Computed values

| compound | symmetry | functional | density [g/cm³] | mean distance to the nearest neighbour [Å] | lattice constant a [Å] | lattice constant c [Å] | mean distance from Se to its 3 nearest neighbours [Å] | mean distance from S to its 3 nearest neighbours [Å] |
|---|---|---|---|---|---|---|---|---|
| rhombohedral ordered TaSe0.25S1.75 | R3m | r2SCAN+D3(BJ) | 7.054 | 2.473 | 6.749 | 18.39 | 2.590 | 2.464 |